First-principles data

Formula	Space group	System	Functional	Remark	Result
ordered W0.5Mo0.5S2	-	nanosheet, +2% uniaxial strain along the shortest lattice vector, other dimensions fixed	AM05	-	ionization energy 5.8 eV
ordered MoS1.5Se0.5	P21/m, No. 11	-	GFN1-xTB (tight binding)	doubtful: it relaxed to a cell whose proportions differ from the given one's by over 8%	volume 19 Å³/atom
ordered Sn0.125Si0.875C	R3m, No. 160	-	GGA-PBE	-	volume 11 Å³/atom
lithium magnesium borate	C2/c, No. 15	-	MACE-MPA-0 (machine-learned potential)	-	volume 9 Å³/atom
Ta2NbPO2	Pm, No. 6	-	vdW-DF-cx	-	density of states within about 0.2 eV of the Fermi level 0.382 states/eV per atom
rhenium ditelluride	-	nanosheet	AM05	-	work function 3.7 eV
W6C5 (tungsten carbide)	C2/m, No. 12	uniaxial strain ∥ [100]: +0.5%	GGA-PBE	-	volume 11 Å³/atom
rock-salt silver chloride	-	(111) biaxial strain, ε = +2.4%	GGA-PBEsol	doubtful	hole mass (harmonic mean over directions) 0.612 m_e
ordered MoSe1.75S0.25	-	nanosheet, under an in-plane biaxial strain of -1%	GGA-PBE	-	mean electron effective mass 0.89 m_e
Li2AuGe (lithium gold germanide)	F-43m, No. 216	uniaxial strain ∥ [001]: +1.6%	RPBE	-	density of states within about 0.2 eV of the Fermi level 0.256 states/eV per atom; mean Fermi velocity 9.690 10⁵ m/s
Ga4P2AsSb	Pmm2, No. 25	-	GGA-PBE	-	bulk modulus 63 GPa
intermetallic PtCu	P4/mmm, No. 123	at 6 GPa	GGA-PBE	-	lowest optical phonon at the zone centre (negative if imaginary) 155.1 cm⁻¹